Calculations on tetragonal Na$_{3}$NbO$_{8}$ (I$\bar{4}$2m) with DFT (r2SCAN) (remark: doubtful: two programs disagree under PBEsol) yield a lattice parameter c of 7.707 Å.

Calculations on tetragonal Pd$_{6}$PbSb (P4/mmm) with PET-OMAD-S (machine-learned potential) yield an average volume per atom of 16.2 Å³/atom.

With MEAM (force field), we obtain for tetragonal Mg$_{2}$Y$_{3}$ (P4/mmm) (P = 3 GPa) an average volume per atom of 26.3 Å³/atom.

With DFT (r2SCAN), we obtain for orthorhombic SrAuGe$_{2}$ (Cmcm) a DOS within ~0.2 eV of E$_{F}$ of 0.367 states/eV per atom.

Calculations on trigonal MgZn$_{2}$SeTe$_{2}$ (P3m1) with mBJ yield an electron effective mass m* of 0.21 m_0.

With DFT (PBEsol), we obtain for tetragonal ZnMnAsO (P4/nmm) (AFM ↑↓↑↓) a max. atomic spin moment m$_{s}$ of 3.739 μB, an energy relative to the solution from a ferromagnetic initial guess of -64.34 meV per Mn atom and a DOS within ~0.4 eV of E$_{F}$ of 0.392 states/eV per atom.

With rev-vdW-DF2, we obtain for trigonal ZrSn$_{3}$S$_{7}$Te (P3m1) (+1.6% [1$\bar{1}$00] uniaxial strain) a calculated electronic band gap of 0.00 eV.

Calculations on monoclinic C$_{7}$H$_{3}$F$_{2}$As (P2$_{1}$/m) with r2SCAN+D4 yield an electron effective mass m* of 2.86 m_0.

With rVV10, we obtain for TiVS3Se (Pm) a calculated electronic band gap of 0.00 eV.

Calculations on monoclinic Au$_{2}$ZnSiS$_{4}$ (Pc) with DFT (PBEsol) yield an average volume per atom of 21.4 Å³/atom.

Calculations on monoclinic RhLiZnGa (Pm) (+2.25% [001] uniaxial strain) with DFT (PBEsol) yield a DOS within ~0.2 eV of E$_{F}$ of 0.283 states/eV per atom, a strain-induced change in total energy of 2.651 meV atom⁻¹ and a tension-positive uniaxial stress of 2.899 GPa.

With rev-vdW-DF2, we obtain for rhombohedral In$_{2}$S$_{2}$Te (R3m) (-1.5% [0001] uniaxial strain) an average volume per atom of 25.0 Å³/atom.